Compound & Space group & Case & Theory & Remark & Result \\
\hline
H-covered Si(110) with one adatom bound to each topmost Si & - & etch step (*Si)Si(OH)3 + H2O(g) + H2O(g) → *SiH + H2O(g) + Si(OH)4(g) (H2O breaking the last Si-Si back bond, with a second H2O as the proton's relay; once the site has reacted with 2 H2O), 1.25 nm² surface cell & HSE06-D3(BJ)//r²SCAN+rVV10 & r2SCAN+rVV10 missed its lab check on barriers; a lower path may exist; in some methods the barrier is that of a needless saddle; may include the relief of strain in an etched pit; the relay never takes the proton & reverse activation energy from an intermediate 3.45 eV \\
α-cristobalite SiO2(101) with 4.9 single silanols per nm² & - & reaction O-H* + BH3 → O-BH2* + H2 (first ligand exchange), 1.63 nm² cell & transition-state theory on HSE06-D3(BJ)//r²SCAN+rVV10 with a ωB97M-V cluster correction & r2SCAN+rVV10 missed its lab check on barriers & log10 of the reaction rate per free site (s⁻¹) from the gas phase at 1 Torr and 100 °C -1.8; log10 of the reaction rate per free site (s⁻¹) from the gas phase at 1 Torr and 200 °C -1.2; log10 of the reaction rate per free site (s⁻¹) from the gas phase at 1 Torr and 300 °C -0.9; log10 of the reaction rate per free site (s⁻¹) from the gas phase at 1 Torr and 400 °C -0.6; log10 of the rate constant (s⁻¹) for reaction from the adsorbed state at 100 °C -1.1; log10 of the rate constant (s⁻¹) for reaction from the adsorbed state at 200 °C 1.6 \\
interfacial Bi in the Mo(110)/SiO2(0001) coincidence interface (crystalline SiO2, α-quartz structure, O-terminated) & - & substituting on the most compressed Mo site, one solute atom per 1.19 nm², matched at 17:6 surface cells, rotated by 4.7°, SiO2 strained by -0.9% and -4.3% & r²SCAN & not checked against measurements; an idealized interface, with no sites tried inside the SiO2; the partner has distorted & solute segregation energy, referenced to a substitutional site in bulk Mo (negative values favour segregation) -0.88 eV \\
NbSi2 & P6222 & free-standing 0.87 nm diameter [0001] nanowire, 27 atoms per repeat, as Nb9Si18 & RPBE on rescaled r²SCAN geometries & this method missed its lab check on elements' work functions; partly reconstructed from the ideal cut & electron work function 4.05 eV \\
co-substituted antipolar Pbca-HfO2 with Sc at a cation fraction of 6.25% and H at an anion fraction of 3.12% & - & fully relaxed, single Hf30Sc2O62H2 SQS & r²SCAN+rVV10 & not checked against measurements & energy relative to the polar orthorhombic Pca2_1 phase -17.7 meV per formula unit \\
reaction N2H4* → 2 NH2* on Ru(0001) precovered with 1.3 cod per nm² & - & 1.59 nm² cell, cod: 1,5-cyclooctadiene & r²SCAN+rVV10//rev-vdW-DF2 & the same calculation in rev-vdW-DF2 missed its lab check on clean surfaces' barriers; any barrier to entering the layer is left out & transition-state energy relative to the gas-phase reactant -1.09 eV \\
MoOF4* → MoF4* + O* on Mo(110) precovered with 10.7 O/nm² & - & surface cell area 1.12 nm² & r²SCAN+rVV10//rev-vdW-DF2 & the same calculation in rev-vdW-DF2 missed its lab check on clean surfaces' barriers; the layer has a lower arrangement that the search missed; the layer rearranges into a higher form than its reference, and a lower one may exist & transition-state energy relative to the gas-phase reactant -1.26 eV; ΔETS relative to the clean surface (gas-phase reference for both) 2.81 eV \\
fourth transition state in the aqueous cleavage of the Si-O bond of SiF-O at a corner of the prism Si6O9, on the edge between its two triangles, whose other corners bear H (a cluster model of SiO2) by H3PO4 & - & 3 further explicit waters, etchant at 1 mol/L, associative path; at this point: Si-O breaks & ωB97M-V/SMD//B3LYP-D4 & the vibrations don't confirm a saddle & intrinsic atomic orbital (IAO) charge on the Si center 1.94 e; leaving O atom charge (IAO) -0.91 e \\
Si44O66 model of amorphous SiOₓ with x = 1.5 & - & one Ar atom, at one cell's bottleneck, in a ring of 10 Si and 9 O atoms, centred 2.53 Å from the nearest atom of the undisturbed glass, closest contact Ar to O 2.73 Å & r²SCAN on r²SCAN+rVV10 geometries & not checked against measurements; the glass is a bond-switching model & overall permeation barrier along the optimal minimum-energy path (MEP) through the glass, referenced to the isolated gas species 0.49 eV; diffusion activation energy ED (maximum along the most favourable pathway through the glass, measured from the most stable site) 0.55 eV \\
bixbyite indium sesquioxide & - & pair made of N replacing O and an In vacancy, on In bonded to 6 O at 2.19 Å on average, magnetization 1 μB per cell at charge +1 and 2 μB per cell at charge 0, not the lowest-energy form at charge +1 & HISS & one charge is never the lowest (negative U); such values missed their lab check & Franck-Condon photoionization energy for electron release from charge 0 2.96 eV \\
disilicon dinitride oxide & Cmc21, No. 36 & pair made of F replacing O and F replacing O, charge -1, spin 1/2, about Cs symmetry, nucleus: N with 3 Si at 1.72 to 1.77 Å, 1.77 Å from the atom with the most spin, mean of 2 alike & HSE & this charge is never the stable one & site-projected net spin of p character (PAW sphere) 0.018 electrons \\
gas-phase reaction GaF3 + PH3 → Ga(PH2)F2 + HF & - & - & ωB97M-V//ωB97X-D3(BJ) & - & molar reaction enthalpy ΔrH at T = 298 K 9.5 kJ/mol; reaction free energy ΔG at 100 °C and 1 bar 6.1 kJ/mol; reaction free energy ΔG at 200 °C and 1 bar 5.1 kJ/mol; reaction free energy ΔG at 300 °C and 1 bar 4.0 kJ/mol; reaction free energy ΔG at 400 °C and 1 bar 2.7 kJ/mol \\